Calculated properties

Task: estimate the r²SCAN+rVV10 result for the short-circuited TiN(111)/wz-Al0.67Sc0.33N(0001)/TiN(111) heterostructure with each electrode terminated by its Ti plane (8 cation planes thick, ordered alloy with zigzag chains of the rarer cation, rock-salt TiN strained to fit the film, single domain, with 1/3 N added for each outermost cation at its top interface, polarized toward the top interface, at the interface that the polarization points toward) (remark: not checked against measurements; the electrode is strained by up to 5.6%).
Answer: 2D density of Al(film)···Ti(electrode) close contacts 14.5 per nm², minimum Al(film)–Ti(electrode) interatomic distance d_min 3.29 Å and mean separation of film Al and electrode Ti atoms in contact across the interface 3.31 Å